Simulation summary

r²SCAN run on MgCdTeSe (space group No. 123) finished: near-Fermi-level density of states (DOS, window half-width ≈ 0.2 eV) = 0.094 states/eV per atom
rMS-RPBEl run on L12 TiPd3 (space group Pm-3m), -2.4% uniaxial strain along [111] finished: near-Fermi-level density of states (DOS, window half-width ≈ 0.2 eV) = 0.402 states/eV per atom, average vF = 2.496 10⁵ m/s, total energy per atom referenced to zero strain = 8.521 meV atom⁻¹, σ (uniaxial, tension positive) = -7.733 GPa
TM run on CdZr3O (space group Cmcm) finished: near-Fermi-level density of states (DOS, window half-width ≈ 0.2 eV) = 0.637 states/eV per atom
TM run on Ta4VMn5 (space group No. 123), +1% equibiaxial strain in (001) finished: near-Fermi-level density of states (DOS, window half-width ≈ 0.2 eV) = 0.285 states/eV per atom
r2SCAN+D3(BJ)-ATM run on Ba2Li6In (space group No. 164), -1.5% [0001] uniaxial strain (remark: doubtful: the k-mesh, or the interpolation on it, may be too coarse) finished: near-Fermi-level density of states (DOS, window half-width ≈ 0.2 eV) = 0.588 states/eV per atom
BLYP run on Cr (space group No. 229), under +4.5% shear between [001] and [110] finished: near-Fermi-level density of states (DOS, window half-width ≈ 0.2 eV) = 0.750 states/eV per atom, average vF = 5.110 10⁵ m/s, total energy per atom referenced to zero strain = 5.019 meV atom⁻¹, shear stress component = 3.797 GPa
GGA-PBEsol run on anti-rutile Ti2N, +2.4% equibiaxial strain in (110) finished: near-Fermi-level density of states (DOS, window half-width ≈ 0.2 eV) = 0.507 states/eV per atom, total energy per atom referenced to zero strain = 19.92 meV atom⁻¹, average in-plane normal stress (+ tensile, − compressive) = 10.70 GPa
r²SCAN run on Ag2Cd2InGa (space group Pm), +2.4% biaxial strain in the (001) plane finished: near-Fermi-level density of states (DOS, window half-width ≈ 0.2 eV) = 0.318 states/eV per atom, total energy per atom referenced to zero strain = 5.865 meV atom⁻¹, average in-plane normal stress (+ tensile, − compressive) = 1.834 GPa
GGA-PBEsol run on CoSc2O (space group No. 166), -3% [0001] uniaxial strain, lateral dimensions fixed finished: near-Fermi-level density of states (DOS, window half-width ≈ 0.2 eV) = 0.639 states/eV per atom, average vF = 3.405 10⁵ m/s, total energy per atom referenced to zero strain = 9.604 meV atom⁻¹, σ (uniaxial, tension positive) = -8.265 GPa
mBEEF run on Co2Cu3 (space group R-3m) finished: near-Fermi-level density of states (DOS, window half-width ≈ 0.2 eV) = 0.514 states/eV per atom, spin polarisation of the electronic states near the Fermi level = -45.45 %, largest atomic spin magnetic moment = 1.824 Bohr magnetons
HSE run on GaAs (space group No. 10) finished: near-Fermi-level density of states (DOS, window half-width ≈ 0.2 eV) = 0.383 states/eV per atom, average vF = 14.49 10⁵ m/s
OFR2 run on TiGe2 (space group No. 139) finished: near-Fermi-level density of states (DOS, window half-width ≈ 0.2 eV) = 0.908 states/eV per atom, average vF = 4.337 10⁵ m/s
BEEF-vdW run on Au3AgSn3 (space group No. 8), fixed Ni3AgSn3 cell finished: near-Fermi-level density of states (DOS, window half-width ≈ 0.2 eV) = 0.284 states/eV per atom
GGA-PBEsol run on Sr2RuS4 (space group No. 139), at 4 GPa finished: near-Fermi-level density of states (DOS, window half-width ≈ 0.2 eV) = 0.630 states/eV per atom
PBEsol+SOC run on Ca2FeIr4Ge3 (space group No. 115) finished: near-Fermi-level density of states (DOS, window half-width ≈ 0.2 eV) = 0.577 states/eV per atom, largest atomic spin magnetic moment = 2.710 Bohr magnetons, largest single-atom μ_orb (magnitude) = 0.089 Bohr magnetons
LAK run on TiAuNiGa (space group No. 216) finished: near-Fermi-level density of states (DOS, window half-width ≈ 0.2 eV) = 0.577 states/eV per atom, average vF = 4.247 10⁵ m/s